Simulation summary

HSE06 run on monoclinic Sn₂TiSe₃Te₃ (Cm) finished: density of states N(E) averaged over approximately EF ± 0.2 eV = 0.177 states/eV per atom
PBEsol run on CrHfF6 (I4/mmm), at 9 GPa finished: net magnetization = 0.50 Bohr magnetons per atom
r2SCAN run on triclinic C₁₀H₁₀FeN₄O₁₀ (P1̄), 3 GPa finished: me* = 2.66 m_0
MS-PBEl run on cubic intermetallic TaPt₃ (Fm3̄m) finished: density of states N(E) averaged over approximately EF ± 0.2 eV = 0.754 states/eV per atom, average band velocity magnitude at EF = 4.617 10⁵ m/s
PET-MAD-S 1.6 (machine-learned potential) run on orthorhombic Zn₃Hg₂S₄Te (Imm2), under biaxial strain of +1.6% in the (001) plane finished: average volume per atom = 23.9 Å3/atom
EV93 run on orthorhombic uranium iridium silicide UIrSi (Pnma), under biaxial strain of +1% in the (001) plane finished: density of states N(E) averaged over approximately EF ± 0.4 eV = 1.491 states/eV per atom, DOS spin polarization near EF = 49.23 %, maximum spin magnetic moment on a single atom = 1.429 Bohr magnetons
r2SCAN run on rhombohedral KNbO₃, under biaxial strain of -3% in the (112̄0) plane finished: me* = 0.48 m_0
PET-OMat-S (machine-learned potential) run on Ca2CuAgNiO2S2 (I-4m2) finished: lowest ω_opt(Γ) (< 0 if imaginary) = -61.02 cm-1